Calculated properties

## Sr2Au3Ga6 (space group P-62m)
r2SCAN meta-GGA results
Bader volume averaged over Sr sites: 18.7 Å³
Bader volume averaged over Au sites: 28.0 Å³
Bader volume averaged over Ga sites: 18.9 Å³

## Pu2(SO4)3 (space group C2/c)
r²SCAN+U results
O 2p orbital occupancy per atom: 4.8
centroid of the occupied O 2p PDOS (E_VBM = 0): -4.76 eV

## NaLiB2N2H10 (space group #2)
r2SCAN meta-GGA results
magnitude of the Li quadrupole coupling constant: 0.180 MHz
highest NQR transition frequency for Li: 0.090 MHz

## Ta3Se4 (space group #176)
HSE06 hybrid DFT results
computed E_gap: 0.00 eV

## MnNi4Zn7 (space group #2)
r2SCAN meta-GGA results
Bader partial charge averaged over Mn sites: 0.46 e
Bader partial charge averaged over Ni sites: -0.27 e
Bader partial charge averaged over Zn sites: 0.09 e

## CaAgSbTe3 (space group #11)
r²SCAN+rVV10 results
shear modulus μ: 16.1 GPa
Young's modulus (Y): 42.4 GPa
Poisson's ratio ν: 0.31
density ρ: 6.05 g/cm^3
bulk modulus: 36.6 GPa
universal anisotropy: 1.5

## C9H8O4 (space group #2)
r²SCAN + SOC results
valence-band spin-splitting energy: 0.00 meV
valence-band spin-splitting strength αv: 0.00 eV Å
conduction band spin-splitting energy: 0.00 meV
spin-splitting coefficient αCB: 0.00 eV Å

## Ti2FeCu (space group #225)
r2SCAN meta-GGA results
PDOS(EF) of titanium 3d orbitals per eV per atom of Ti: 0.82
PDOS(EF) of iron 3d orbitals per eV per atom of Fe: 0.38
PDOS(EF) of copper 3d orbitals per eV per atom of Cu: 0.17